Relaxed structures from a DFT study of AlH(CH3)2 adsorbed on Al-terminated Al3Ta(110) precovered with 8.6 CH3O per nm²

They can include metastable forms and reference structures, such as a clean host or a free molecule. Learned potentials proposed many of the starting structures, and made any amorphous part.

A slab (Al67C14H43O12Ta18), relaxed in rev-vdW-DF2 with the first 48 atoms held:
154
Lattice="10.8783 0 0 -2.7196 12.8247 0 0 0 27.5" pbc="T T F"
Al 1.36 2.138 6
Al 4.079 2.138 6
Al 6.799 2.138 6
Al 9.518 2.138 6
Al -1.36 6.412 6
Al 1.36 6.412 6
Al 4.079 6.412 6
Al 6.799 6.412 6
Al -1.36 10.687 6
Al 1.36 10.687 6
Al 4.079 10.687 6
Al 6.799 10.687 6
Al 0 0 7.36
Ta 2.72 0 7.36
Al 5.439 0 7.36
Ta 8.159 0 7.36
Ta 0 4.275 7.36
Al 2.72 4.275 7.36
Ta 5.439 4.275 7.36
Al 8.159 4.275 7.36
Al 0 8.55 7.36
Ta 2.72 8.55 7.36
Al 5.439 8.55 7.36
Ta 8.159 8.55 7.36
Al 1.36 2.138 8.72
Al 4.079 2.138 8.72
Al 6.799 2.138 8.72
Al 9.518 2.138 8.72
Al -1.36 6.412 8.72
Al 1.36 6.412 8.72
Al 4.079 6.412 8.72
Al 6.799 6.412 8.72
Al -1.36 10.687 8.72
Al 1.36 10.687 8.72
Al 4.079 10.687 8.72
Al 6.799 10.687 8.72
Ta 0 0 10.079
Al 2.72 0 10.079
Ta 5.439 0 10.079
Al 8.159 0 10.079
Al 0 4.275 10.079
Ta 2.72 4.275 10.079
Al 5.439 4.275 10.079
Ta 8.159 4.275 10.079
Ta 0 8.55 10.079
Al 2.72 8.55 10.079
Ta 5.439 8.55 10.079
Al 8.159 8.55 10.079
Al -1.36 6.414 11.449
Al 1.36 6.414 11.449
Al 6.799 6.414 11.449
Al 1.355 2.133 11.468
Al 4.084 2.133 11.469
Al 6.794 2.134 11.465
Al 9.523 2.134 11.462
Al 4.079 6.414 11.451
Al -1.36 10.695 11.45
Al 1.36 10.696 11.451
Al 4.079 10.695 11.451
Al 6.799 10.695 11.451
Ta 2.72 0.011 12.715
Ta 8.159 0.014 12.714
Ta 0 4.284 12.704
Ta 5.439 4.284 12.705
Ta 2.719 8.546 12.678
Ta 8.158 8.546 12.678
Al 5.438 0 12.945
Al 2.719 4.277 12.902
Al 8.158 4.275 12.903
Al -0.001 8.581 12.897
Al 5.438 8.578 12.899
Al -2.719 12.822 12.943
Al 1.353 2.21 14.249
Al 6.789 2.2 14.242
Al 9.53 2.204 14.236
Al -1.352 6.434 14.19
Al 1.35 6.434 14.192
Al 4.087 6.431 14.195
Al 6.788 6.43 14.193
Al -1.362 10.672 14.208
Al 1.362 10.669 14.207
Al 4.076 10.672 14.206
Al 6.803 10.67 14.205
Al 4.09 2.215 14.255
O -0.002 1.96 15.528
O 5.444 1.97 15.537
O 2.715 6.273 15.462
O 8.16 6.27 15.461
O -0.003 6.592 15.486
O 5.439 6.587 15.491
O 0 10.483 15.544
O 5.439 10.487 15.539
O 8.16 2.25 15.557
O 2.719 2.259 15.558
O 2.719 10.706 15.554
O 8.158 10.708 15.556
H 2.731 8.645 15.958
H 8.164 8.647 15.958
H 0.012 12.47 16.139
H 5.444 12.472 16.134
H 4.608 0.235 16.326
H 0.898 0.291 16.381
H 6.363 0.334 16.434
H 10.016 0.26 16.362
H -0.004 8.464 16.417
H 5.424 8.478 16.384
C 0.005 0.907 16.506
C 5.442 0.914 16.515
H 3.588 4.694 16.474
H 7.288 4.693 16.473
H 1.79 4.754 16.525
H 9.087 4.766 16.541
C 2.72 9.61 16.492
C 8.158 9.611 16.493
C 2.713 5.352 16.553
C 8.16 5.357 16.556
C 0.003 11.463 16.589
C 5.437 11.465 16.585
C -0.003 7.397 16.676
C 5.439 7.416 16.665
C 2.716 2.318 16.985
C 8.191 2.307 16.973
H -1.829 9.668 17.132
H 1.822 9.658 17.121
H 3.608 9.671 17.135
H 7.262 9.662 17.125
H 0.895 11.344 17.221
H 6.329 11.348 17.218
H -0.895 11.355 17.213
H 4.539 11.357 17.208
H 1.816 2.84 17.341
H 3.608 2.848 17.345
H 7.278 2.83 17.33
H 9.08 2.85 17.32
H -0.897 7.162 17.271
H 0.892 7.163 17.27
H 4.555 7.181 17.274
H 6.341 7.205 17.256
H 2.721 1.303 17.413
H 8.197 1.297 17.414
H -0.01 1.341 17.519
H 5.359 1.34 17.527
H 2.762 5.903 17.508
H 8.1 5.915 17.507
H 5.389 4.483 18.075
C 5.518 4.456 19.171
H 5.751 5.486 19.484
H 4.539 4.183 19.598
H 9.053 4.661 19.551
Al 6.923 3.18 19.686
H 6.534 1.64 19.903
H 9.496 2.981 19.951
C 8.746 3.769 20.12
H 8.811 4.038 21.189

A slab (Al67C14H43O12Ta18), relaxed in rev-vdW-DF2 with the first 48 atoms held:
154
Lattice="10.8783 0 0 -2.7196 12.8247 0 0 0 27.5" pbc="T T F"
Al 1.36 2.138 6
Al 4.079 2.138 6
Al 6.799 2.138 6
Al 9.518 2.138 6
Al -1.36 6.412 6
Al 1.36 6.412 6
Al 4.079 6.412 6
Al 6.799 6.412 6
Al -1.36 10.687 6
Al 1.36 10.687 6
Al 4.079 10.687 6
Al 6.799 10.687 6
Al 0 0 7.36
Ta 2.72 0 7.36
Al 5.439 0 7.36
Ta 8.159 0 7.36
Ta 0 4.275 7.36
Al 2.72 4.275 7.36
Ta 5.439 4.275 7.36
Al 8.159 4.275 7.36
Al 0 8.55 7.36
Ta 2.72 8.55 7.36
Al 5.439 8.55 7.36
Ta 8.159 8.55 7.36
Al 1.36 2.138 8.72
Al 4.079 2.138 8.72
Al 6.799 2.138 8.72
Al 9.518 2.138 8.72
Al -1.36 6.412 8.72
Al 1.36 6.412 8.72
Al 4.079 6.412 8.72
Al 6.799 6.412 8.72
Al -1.36 10.687 8.72
Al 1.36 10.687 8.72
Al 4.079 10.687 8.72
Al 6.799 10.687 8.72
Ta 0 0 10.079
Al 2.72 0 10.079
Ta 5.439 0 10.079
Al 8.159 0 10.079
Al 0 4.275 10.079
Ta 2.72 4.275 10.079
Al 5.439 4.275 10.079
Ta 8.159 4.275 10.079
Ta 0 8.55 10.079
Al 2.72 8.55 10.079
Ta 5.439 8.55 10.079
Al 8.159 8.55 10.079
Al 1.36 6.414 11.45
Al 4.08 6.414 11.449
Al 6.799 6.415 11.45
Al -1.359 10.696 11.446
Al 4.079 10.695 11.449
Al 6.798 10.696 11.446
Al 1.355 2.133 11.469
Al 4.084 2.133 11.468
Al 6.794 2.133 11.469
Al 9.523 2.133 11.468
Al -1.36 6.415 11.452
Al 1.36 10.695 11.45
Ta 2.719 0.011 12.715
Ta 8.158 0.009 12.715
Ta 0 4.285 12.705
Ta 5.439 4.283 12.704
Ta 2.72 8.546 12.677
Ta 8.158 8.552 12.679
Al 2.719 4.277 12.903
Al 8.159 4.279 12.904
Al 0 8.577 12.895
Al 5.439 8.578 12.896
Al -2.72 12.823 12.945
Al 2.719 12.822 12.944
Al 6.79 2.207 14.25
Al -1.352 6.435 14.198
Al 1.352 6.434 14.196
Al 4.085 6.431 14.191
Al 6.793 6.429 14.193
Al -1.367 10.669 14.196
Al 1.364 10.665 14.205
Al 4.078 10.666 14.205
Al 6.802 10.671 14.196
Al 1.353 2.209 14.25
Al 4.087 2.208 14.251
Al 9.526 2.212 14.25
O 0 1.962 15.53
O 5.438 1.956 15.531
O 2.72 6.274 15.464
O 8.158 6.284 15.468
O 0.001 6.597 15.487
O 5.438 6.587 15.481
O -0.005 10.478 15.532
O 5.445 10.48 15.543
O 2.719 2.263 15.559
O 8.158 2.265 15.556
O 2.72 10.71 15.554
O 8.155 10.716 15.574
H 8.119 8.645 15.932
H 2.736 8.652 15.973
H 0.005 12.466 16.122
H 5.43 12.48 16.094
H 0.881 0.292 16.401
H 4.553 0.284 16.394
H 6.314 0.277 16.39
H 9.997 0.294 16.402
H 0.019 8.471 16.413
H 5.428 8.462 16.406
C 0.001 0.925 16.524
C 5.436 0.913 16.52
H 1.82 4.732 16.513
H 3.619 4.73 16.512
H 9.058 4.746 16.526
H 7.258 4.753 16.536
C 2.726 9.621 16.5
C 8.157 9.607 16.473
C 2.72 5.36 16.562
C 8.161 5.379 16.577
C -0.009 11.46 16.575
C 5.443 11.482 16.566
C 0.003 7.405 16.677
C 5.438 7.394 16.667
C 2.72 2.321 16.985
C 8.156 2.326 16.983
H -1.813 9.62 17.094
H 1.829 9.671 17.132
H 3.614 9.689 17.141
H 7.244 9.651 17.108
H 0.876 11.34 17.216
H -0.912 11.356 17.19
H 4.559 11.369 17.209
H 6.347 11.395 17.187
H 1.826 2.85 17.344
H 3.618 2.844 17.343
H 7.259 2.853 17.338
H 9.051 2.853 17.341
H -0.895 7.185 17.27
H 0.892 7.164 17.276
H 4.546 7.158 17.266
H 6.334 7.166 17.263
H 2.717 1.306 17.414
H 8.155 1.312 17.413
H 0.003 1.377 17.529
H 5.44 1.358 17.527
H 2.721 5.92 17.513
H 8.17 5.949 17.521
H 5.151 8.869 19.01
H 8.317 12.012 19.069
H 8.395 8.133 19.252
Al 7.642 9.54 19.412
H 5.249 10.543 19.613
H -1.138 11.088 19.607
C 5.695 9.54 19.692
C -2.225 11.197 19.732
H 5.488 9.176 20.715
H -2.404 11.547 20.763

A slab (Al67C14H43O12Ta18), relaxed in rev-vdW-DF2 with the first 48 atoms held:
154
Lattice="10.8783 0 0 -2.7196 12.8247 0 0 0 27.5" pbc="T T F"
Al 1.36 2.138 6
Al 4.079 2.138 6
Al 6.799 2.138 6
Al 9.518 2.138 6
Al -1.36 6.412 6
Al 1.36 6.412 6
Al 4.079 6.412 6
Al 6.799 6.412 6
Al -1.36 10.687 6
Al 1.36 10.687 6
Al 4.079 10.687 6
Al 6.799 10.687 6
Al 0 0 7.36
Ta 2.72 0 7.36
Al 5.439 0 7.36
Ta 8.159 0 7.36
Ta 0 4.275 7.36
Al 2.72 4.275 7.36
Ta 5.439 4.275 7.36
Al 8.159 4.275 7.36
Al 0 8.55 7.36
Ta 2.72 8.55 7.36
Al 5.439 8.55 7.36
Ta 8.159 8.55 7.36
Al 1.36 2.138 8.72
Al 4.079 2.138 8.72
Al 6.799 2.138 8.72
Al 9.518 2.138 8.72
Al -1.36 6.412 8.72
Al 1.36 6.412 8.72
Al 4.079 6.412 8.72
Al 6.799 6.412 8.72
Al -1.36 10.687 8.72
Al 1.36 10.687 8.72
Al 4.079 10.687 8.72
Al 6.799 10.687 8.72
Ta 0 0 10.079
Al 2.72 0 10.079
Ta 5.439 0 10.079
Al 8.159 0 10.079
Al 0 4.275 10.079
Ta 2.72 4.275 10.079
Al 5.439 4.275 10.079
Ta 8.159 4.275 10.079
Ta 0 8.55 10.079
Al 2.72 8.55 10.079
Ta 5.439 8.55 10.079
Al 8.159 8.55 10.079
Al 4.091 2.158 11.447
Al -1.343 6.41 11.443
Al 1.353 6.425 11.439
Al 4.1 6.398 11.444
Al -1.356 10.673 11.439
Al 1.364 10.684 11.444
Al 6.806 2.127 11.514
Al 1.361 2.158 11.503
Al 6.804 6.392 11.454
Al 4.073 10.663 11.464
Al 6.789 10.652 11.457
Al 9.508 2.141 11.572
Ta 2.692 0.034 12.721
Ta 0.03 4.314 12.729
Ta 2.721 8.507 12.684
Ta 8.17 8.515 12.681
Ta 5.458 4.288 12.752
Al 5.44 8.513 12.849
Ta 5.439 12.728 12.783
Al 8.145 12.718 12.809
Al 2.745 4.337 12.873
Al 8.188 4.284 12.923
Al 0.008 8.54 12.882
Al 2.716 12.806 12.957
Al 3.833 2.055 14.143
Al 7.175 2.126 14.249
Al -1.367 6.441 14.219
Al 1.393 6.447 14.246
Al -1.389 10.622 14.186
Al 1.415 10.628 14.163
Al 4.072 6.489 14.266
Al 6.837 6.463 14.252
Al 6.799 10.475 14.266
Al 4.105 10.572 14.261
O 0.166 3.035 14.541
Al 1.225 1.529 14.631
O 5.391 2.854 14.796
Al 9.204 0.565 15.086
O 0.003 6.69 15.492
O 5.459 6.699 15.511
O 0.031 10.619 15.453
H 9.65 4.073 15.619
O 2.734 6.241 15.598
O 8.185 6.281 15.577
O 5.436 10.102 15.567
O 2.729 10.722 15.568
O 8.167 10.728 15.592
O 2.654 2.198 15.675
C -0.236 3.636 15.77
O 0.029 0.788 15.911
H 4.406 4.274 15.902
C 5.312 3.664 15.987
H 6.177 4.33 16.013
H 0.469 4.428 16.063
H 2.635 8.69 16.051
H 8.242 8.695 16.084
H -0.198 12.596 16.055
H 0.044 8.638 16.226
C 2.579 9.675 16.546
C 0.089 11.624 16.479
H -0.306 2.89 16.572
C -0.066 7.611 16.589
C 8.311 9.683 16.571
H 8.657 0.461 16.705
H 7.939 4.512 16.673
H 5.338 0.348 16.768
C 8.231 5.562 16.814
C 5.482 7.366 16.775
H 5.28 3.028 16.881
H 4.616 8.028 16.866
H 6.396 7.963 16.866
C 5.415 10.723 16.857
H 4.559 11.402 16.947
H 1.112 11.716 16.861
Al 7.575 1.758 16.98
C 2.707 5.956 16.991
H 1.606 9.767 17.042
H 6.322 11.312 17.022
C 2.665 2.473 17.088
H -1.036 7.511 17.089
H -1.59 9.765 17.059
H 1.817 5.361 17.248
H 9.253 5.57 17.218
C 0.175 0.481 17.308
H 3.24 3.373 17.309
H 3.603 5.397 17.295
H 0.725 7.388 17.316
H 3.355 9.761 17.312
H 7.536 9.774 17.341
H -0.588 11.351 17.299
H 1.642 2.634 17.446
H 7.56 6.032 17.55
H 7.961 12.294 17.511
H 1.229 0.516 17.59
C 5.954 0.746 17.589
H 3.118 1.627 17.631
H 5.455 6.618 17.587
H 2.69 6.891 17.577
H 5.357 9.948 17.641
H 10.492 1.201 17.923
H 5.319 1.384 18.228
H 3.535 12.717 18.221
H 9.268 3.297 18.407
C 8.321 2.755 18.55
H 7.582 3.488 18.921
H 8.473 2.031 19.37

A slab (Al67C14H43O12Ta18), relaxed in rev-vdW-DF2 with the first 48 atoms held:
154
Lattice="10.8783 0 0 -2.7196 12.8247 0 0 0 27.5" pbc="T T F"
Al 1.36 2.138 6
Al 4.079 2.138 6
Al 6.799 2.138 6
Al 9.518 2.138 6
Al -1.36 6.412 6
Al 1.36 6.412 6
Al 4.079 6.412 6
Al 6.799 6.412 6
Al -1.36 10.687 6
Al 1.36 10.687 6
Al 4.079 10.687 6
Al 6.799 10.687 6
Al 0 0 7.36
Ta 2.72 0 7.36
Al 5.439 0 7.36
Ta 8.159 0 7.36
Ta 0 4.275 7.36
Al 2.72 4.275 7.36
Ta 5.439 4.275 7.36
Al 8.159 4.275 7.36
Al 0 8.55 7.36
Ta 2.72 8.55 7.36
Al 5.439 8.55 7.36
Ta 8.159 8.55 7.36
Al 1.36 2.138 8.72
Al 4.079 2.138 8.72
Al 6.799 2.138 8.72
Al 9.518 2.138 8.72
Al -1.36 6.412 8.72
Al 1.36 6.412 8.72
Al 4.079 6.412 8.72
Al 6.799 6.412 8.72
Al -1.36 10.687 8.72
Al 1.36 10.687 8.72
Al 4.079 10.687 8.72
Al 6.799 10.687 8.72
Ta 0 0 10.079
Al 2.72 0 10.079
Ta 5.439 0 10.079
Al 8.159 0 10.079
Al 0 4.275 10.079
Ta 2.72 4.275 10.079
Al 5.439 4.275 10.079
Ta 8.159 4.275 10.079
Ta 0 8.55 10.079
Al 2.72 8.55 10.079
Ta 5.439 8.55 10.079
Al 8.159 8.55 10.079
Al 1.36 6.414 11.448
Al -1.359 10.696 11.445
Al 1.361 10.695 11.45
Al 4.079 10.695 11.45
Al 6.798 10.696 11.446
Al 1.355 2.133 11.468
Al 4.084 2.133 11.468
Al 6.794 2.133 11.469
Al 9.523 2.133 11.468
Al -1.36 6.415 11.45
Al 4.079 6.414 11.451
Al 6.799 6.415 11.451
Ta 2.719 0.01 12.715
Ta 8.159 0.011 12.715
Ta 0 4.284 12.704
Ta 5.439 4.284 12.706
Ta 2.719 8.546 12.678
Ta 8.159 8.552 12.679
Al 2.72 4.276 12.903
Al 8.158 4.28 12.903
Al 0 8.577 12.896
Al 5.438 8.578 12.895
Al -2.72 12.823 12.945
Al 2.72 12.822 12.944
Al 1.353 2.207 14.249
Al 9.527 2.213 14.25
Al -1.354 6.43 14.192
Al 1.354 6.43 14.191
Al 4.087 6.435 14.196
Al 6.791 6.434 14.199
Al -1.363 10.671 14.195
Al 1.362 10.666 14.205
Al 4.076 10.666 14.206
Al 6.806 10.669 14.197
Al 4.089 2.208 14.252
Al 6.792 2.209 14.25
O 0 1.962 15.529
O 5.441 1.956 15.531
O 2.718 6.272 15.464
O 8.16 6.285 15.468
O 0.001 6.587 15.481
O 5.438 6.597 15.487
O -0.005 10.481 15.542
O 5.445 10.478 15.533
O 2.721 2.259 15.559
O 8.16 2.269 15.556
O 2.719 10.711 15.554
O 8.163 10.716 15.574
H 8.2 8.645 15.933
H 2.702 8.653 15.972
H 0.009 12.481 16.09
H 5.434 12.466 16.125
H 0.878 0.293 16.403
H 4.567 0.279 16.394
H 6.328 0.283 16.392
H 9.993 0.293 16.398
H 0.013 8.462 16.406
H 5.422 8.472 16.412
C -0.004 0.925 16.523
C 5.446 0.913 16.52
H 1.819 4.728 16.51
H 3.619 4.728 16.51
H 7.261 4.75 16.53
H 9.06 4.757 16.539
C 2.713 9.621 16.5
C 8.162 9.608 16.474
C 2.719 5.357 16.56
C 8.158 5.383 16.578
C -0.004 11.483 16.564
C 5.449 11.459 16.577
C 0.003 7.394 16.667
C 5.436 7.405 16.676
C 2.722 2.318 16.985
C 8.159 2.33 16.983
H 7.255 9.62 17.095
H -1.802 9.651 17.108
H 1.825 9.691 17.141
H 3.611 9.671 17.131
H 4.563 11.338 17.218
H -0.907 11.397 17.185
H 0.881 11.372 17.206
H 6.352 11.355 17.192
H 1.827 2.844 17.345
H 3.619 2.843 17.342
H 7.262 2.855 17.339
H 9.053 2.86 17.34
H -0.892 7.166 17.264
H 0.895 7.158 17.265
H 4.545 7.166 17.275
H 6.332 7.184 17.271
H 2.722 1.303 17.414
H 8.162 1.316 17.413
H -0.008 1.376 17.529
H 5.446 1.359 17.527
H 2.719 5.915 17.512
H 8.149 5.954 17.522
H 0.295 8.862 19.012
H 8.027 12.023 19.057
H 7.924 8.147 19.26
Al 8.686 9.55 19.414
H 0.208 10.538 19.608
H 6.599 11.113 19.607
C -0.245 9.538 19.692
C 7.688 11.215 19.727
H -0.039 9.177 20.715
H 7.873 11.571 20.755

A slab (Al67C14H43O12Ta18), relaxed in rev-vdW-DF2 with the first 48 atoms held:
154
Lattice="10.8783 0 0 -2.7196 12.8247 0 0 0 27.5" pbc="T T F"
Al 1.36 2.138 6
Al 4.079 2.138 6
Al 6.799 2.138 6
Al 9.518 2.138 6
Al -1.36 6.412 6
Al 1.36 6.412 6
Al 4.079 6.412 6
Al 6.799 6.412 6
Al -1.36 10.687 6
Al 1.36 10.687 6
Al 4.079 10.687 6
Al 6.799 10.687 6
Al 0 0 7.36
Ta 2.72 0 7.36
Al 5.439 0 7.36
Ta 8.159 0 7.36
Ta 0 4.275 7.36
Al 2.72 4.275 7.36
Ta 5.439 4.275 7.36
Al 8.159 4.275 7.36
Al 0 8.55 7.36
Ta 2.72 8.55 7.36
Al 5.439 8.55 7.36
Ta 8.159 8.55 7.36
Al 1.36 2.138 8.72
Al 4.079 2.138 8.72
Al 6.799 2.138 8.72
Al 9.518 2.138 8.72
Al -1.36 6.412 8.72
Al 1.36 6.412 8.72
Al 4.079 6.412 8.72
Al 6.799 6.412 8.72
Al -1.36 10.687 8.72
Al 1.36 10.687 8.72
Al 4.079 10.687 8.72
Al 6.799 10.687 8.72
Ta 0 0 10.079
Al 2.72 0 10.079
Ta 5.439 0 10.079
Al 8.159 0 10.079
Al 0 4.275 10.079
Ta 2.72 4.275 10.079
Al 5.439 4.275 10.079
Ta 8.159 4.275 10.079
Ta 0 8.55 10.079
Al 2.72 8.55 10.079
Ta 5.439 8.55 10.079
Al 8.159 8.55 10.079
Al 4.091 2.158 11.447
Al -1.344 6.411 11.442
Al 1.353 6.425 11.44
Al 4.1 6.398 11.445
Al -1.356 10.673 11.438
Al 1.365 10.684 11.444
Al 6.806 2.127 11.515
Al 1.361 2.157 11.501
Al 6.804 6.392 11.453
Al 4.073 10.664 11.465
Al 6.789 10.653 11.457
Al 9.509 2.141 11.571
Ta 2.692 0.033 12.721
Ta 0.029 4.313 12.728
Ta 2.721 8.507 12.685
Ta 8.169 8.516 12.681
Ta 5.459 4.289 12.753
Al 5.439 8.515 12.849
Ta 5.44 12.73 12.784
Al 8.145 12.719 12.808
Al 2.745 4.34 12.873
Al 8.189 4.283 12.925
Al 0.008 8.54 12.881
Al 2.716 12.806 12.958
Al 3.834 2.056 14.142
Al 9.508 6.449 14.217
Al 6.832 6.464 14.247
Al -1.388 10.621 14.186
Al 1.414 10.628 14.163
Al 7.174 2.126 14.253
Al 1.392 6.448 14.251
Al 4.07 6.491 14.269
Al 6.799 10.479 14.264
Al 4.103 10.573 14.26
O 0.174 3.028 14.534
Al 1.232 1.52 14.632
O 5.391 2.852 14.798
Al 9.208 0.571 15.086
O -0.001 6.691 15.492
O 5.459 6.7 15.514
O 0.031 10.614 15.454
H 9.794 4.2 15.64
O 2.734 6.232 15.603
O 8.178 6.286 15.572
O 5.436 10.108 15.565
O 2.728 10.722 15.568
O 8.168 10.732 15.59
O 2.657 2.196 15.677
C -0.147 3.656 15.773
O 0.032 0.792 15.915
H 4.404 4.271 15.908
C 5.311 3.66 15.992
H 6.176 4.325 16.021
H 2.626 8.691 16.049
H 0.643 4.365 16.062
H 8.241 8.7 16.086
H -0.217 12.588 16.057
H 0.041 8.631 16.248
C 2.577 9.676 16.546
C 0.09 11.621 16.477
H -0.287 2.911 16.568
H 8.021 4.45 16.565
C -0.077 7.601 16.599
C 8.31 9.688 16.572
H 8.665 0.466 16.705
H 5.362 0.332 16.811
C 8.205 5.513 16.777
C 5.489 7.381 16.77
H 4.638 8.064 16.847
H 1.118 11.728 16.844
H 5.277 3.021 16.884
H 6.415 7.957 16.86
C 5.413 10.731 16.855
H 4.557 11.408 16.944
Al 7.588 1.765 16.986
C 2.719 5.979 17.002
H 1.607 9.772 17.047
H 6.32 11.32 17.019
C 2.679 2.463 17.092
H -1.054 7.499 17.086
H -1.591 9.771 17.06
C 0.178 0.479 17.311
H 3.226 3.383 17.309
H 1.827 5.398 17.282
H 3.613 5.418 17.309
H 9.191 5.594 17.257
H 0.704 7.365 17.331
H 3.357 9.757 17.309
H 7.534 9.781 17.341
H -0.571 11.341 17.309
H 1.657 2.588 17.465
H 7.444 5.882 17.48
H 7.957 12.293 17.511
H 1.233 0.503 17.592
C 5.979 0.749 17.622
H 3.168 1.63 17.622
H 5.439 6.644 17.59
H 2.715 6.926 17.569
H 5.357 9.957 17.64
H 10.501 1.2 17.929
H 5.342 1.389 18.256
H 3.576 12.734 18.265
H 9.297 3.302 18.395
C 8.346 2.77 18.546
H 7.615 3.513 18.912
H 8.495 2.052 19.373

A slab (Al67C14H43O12Ta18), relaxed in rev-vdW-DF2 with the first 48 atoms held:
154
Lattice="10.8783 0 0 -2.7196 12.8247 0 0 0 27.5" pbc="T T F"
Al 1.36 2.138 6
Al 4.079 2.138 6
Al 6.799 2.138 6
Al 9.518 2.138 6
Al -1.36 6.412 6
Al 1.36 6.412 6
Al 4.079 6.412 6
Al 6.799 6.412 6
Al -1.36 10.687 6
Al 1.36 10.687 6
Al 4.079 10.687 6
Al 6.799 10.687 6
Al 0 0 7.36
Ta 2.72 0 7.36
Al 5.439 0 7.36
Ta 8.159 0 7.36
Ta 0 4.275 7.36
Al 2.72 4.275 7.36
Ta 5.439 4.275 7.36
Al 8.159 4.275 7.36
Al 0 8.55 7.36
Ta 2.72 8.55 7.36
Al 5.439 8.55 7.36
Ta 8.159 8.55 7.36
Al 1.36 2.138 8.72
Al 4.079 2.138 8.72
Al 6.799 2.138 8.72
Al 9.518 2.138 8.72
Al -1.36 6.412 8.72
Al 1.36 6.412 8.72
Al 4.079 6.412 8.72
Al 6.799 6.412 8.72
Al -1.36 10.687 8.72
Al 1.36 10.687 8.72
Al 4.079 10.687 8.72
Al 6.799 10.687 8.72
Ta 0 0 10.079
Al 2.72 0 10.079
Ta 5.439 0 10.079
Al 8.159 0 10.079
Al 0 4.275 10.079
Ta 2.72 4.275 10.079
Al 5.439 4.275 10.079
Ta 8.159 4.275 10.079
Ta 0 8.55 10.079
Al 2.72 8.55 10.079
Ta 5.439 8.55 10.079
Al 8.159 8.55 10.079
Al 1.363 2.138 11.443
Al 1.353 6.388 11.431
Al 4.088 6.415 11.437
Al 1.348 10.67 11.441
Al 4.072 10.662 11.389
Al 6.817 10.665 11.42
Al 9.533 2.109 11.465
Al 4.091 2.17 11.502
Al 6.807 2.152 11.527
Al 6.785 6.422 11.459
Al 9.496 6.392 11.479
Al -1.339 10.686 11.616
Ta 2.787 0.078 12.685
Ta -0.006 4.271 12.69
Ta 5.441 4.317 12.687
Ta 2.691 8.484 12.7
Ta 8.134 8.514 12.842
Al 2.732 12.757 12.75
Ta 5.431 12.786 12.751
Al 2.705 4.186 12.923
Al 8.165 4.191 12.891
Al 0.003 8.512 12.9
Al 5.395 8.553 12.963
Al -2.668 12.721 12.987
Al 4 10.68 14.021
Al 1.081 10.725 14.139
Al 6.71 10.706 14.119
Al 9.461 2.085 14.24
Al 1.37 6.331 14.216
Al 6.813 6.322 14.212
Al 4.087 6.358 14.201
Al 1.495 2.005 14.252
Al 9.494 6.266 14.266
O 5.446 2.807 14.588
Al 4.107 1.351 14.673
Al 6.856 1.375 14.66
Al -1.8 9.595 15.088
O 2.597 10.741 15.34
O 0.046 2.142 15.474
O 8.137 5.817 15.537
O 2.745 6.234 15.543
O 0.01 6.459 15.52
O 5.462 6.686 15.468
O -0.227 10.504 15.556
O 8.127 2.2 15.682
O 2.831 2.102 15.757
C 5.408 3.589 15.811
H 4.512 4.216 15.776
O 5.531 0.799 15.905
H 6.306 4.214 15.851
H 6.3 10.78 15.925
H 1.019 3.872 16.135
H -0.738 3.99 16.093
H 2.645 8.817 16.141
H -1.203 12.274 16.136
C 0.094 3.313 16.326
H 6.418 8.308 16.343
H 4.645 8.41 16.288
H 0.566 12.288 16.252
C 5.488 7.728 16.442
C -0.326 11.668 16.405
H 0.819 8.08 16.546
C 2.642 9.868 16.475
C 0.01 7.345 16.63
H 5.364 2.929 16.691
H -0.949 7.875 16.651
C 2.807 5.941 16.935
C 8.062 6.049 16.937
O 8.468 9.739 17.001
C 5.772 0.119 17.127
C 8.159 2.514 17.082
H 1.76 10.044 17.113
H 3.548 10.07 17.065
H 4.011 12.399 17.077
H 10.581 0.471 17.157
C 2.746 2.085 17.186
H 8.345 3.582 17.229
H 1.962 5.304 17.238
H 3.748 5.426 17.182
H 8.011 7.125 17.166
H 7.158 5.57 17.348
H 2.259 12.221 17.348
H 0.051 2.994 17.379
H 8.945 5.622 17.44
Al 7.007 10.83 17.429
H 1.831 1.565 17.508
H 7.196 2.266 17.543
H 2.766 6.875 17.524
H 5.432 7.293 17.453
H -0.376 11.374 17.462
H 3.615 1.561 17.61
H 8.946 1.93 17.575
H 2.735 3.111 17.588
H 0.112 6.784 17.575
H 5.825 0.838 17.966
H -0.608 9.41 18.034
C 7.674 12.606 17.995
C -1.69 9.44 18.214
H 8.863 8.468 18.62
H -2.267 12.525 18.574
H 9.657 0.25 18.671
H 5.405 9.063 18.672
C 5.861 10.046 18.85
H -1.887 10.213 18.975
H 5.037 10.752 19.062
H 6.435 9.971 19.791
